DFT results

CF2 on amorphous Al2O3 bearing 7.2 nm⁻² F, molecular adsorption, coverage 0.90 nm⁻² by RPBE-D3//r2SCAN+rVV10 (remark: not checked against measurements; one small patch, and a learned potential made the glass; the surface is metastable, as it has a lower form; at best metastable, as a reacted form is lower in r2SCAN+rVV10) -> adsorption energy (negative if bound) -0.93 eV
CF2 + bare siloxane-terminated α-quartz SiO2(0001) system, molecular adsorption, coverage 0.70 nm⁻² by HSE06-D3//r2SCAN+rVV10 (remark: not checked against measurements) -> adsorption energy (negative if bound) -0.16 eV
BCl3 on amorphous HfO2 bearing 6.7 nm⁻² F, molecular adsorption, coverage 0.84 nm⁻² by r2SCAN+rVV10 (remark: not checked against measurements; one small patch, and a learned potential made the glass; the surface is metastable, as it has a lower form) -> adsorption energy (negative if bound) -1.52 eV
SF6 adsorbed on Si(100)-(2×1), with one F on each dimer atom, coverage 0.85 per nm², intact by ωB97M-V//r2SCAN+rVV10 (remark: not checked against measurements; at best metastable, as a reacted form is lower in r2SCAN+rVV10) -> adsorption energy (negative if bound) -0.28 eV